First-principles data

At the r²SCAN level, an O vacancy near the interface of amorphous HfO2 on amorphous Al2O3 (4.1 Å into the amorphous HfO2 from interface 1, at a site bonded to 3 Hf) (remark: one site in one model; shallow levels aren't counted; a lower structure may be missing) shows a thermodynamically stable charge state with EF at the valence band maximum of amorphous HfO2 of 2 e and a stable charge q with the Fermi energy at the amorphous HfO2 conduction-band edge of -2 e.
At the HSE level, extra O atom at an interstitial site near the amorphous HfO2/amorphous SiO2 interface (1.3 Å deep in a-HfO2 from interface 1, 3 Hf bonded in charge state +1, 1 Hf + 1 Si bonded in charge state -2) (remark: one site in one model; shallow levels aren't counted; includes a wider rearrangement of the stack; the defect moves or rebonds away from this site; its depth differs with its charge) shows a thermodynamically stable charge state with EF at the valence band maximum of amorphous HfO2 of 1 e and a stable charge q with the Fermi energy at the amorphous HfO2 conduction-band edge of -2 e.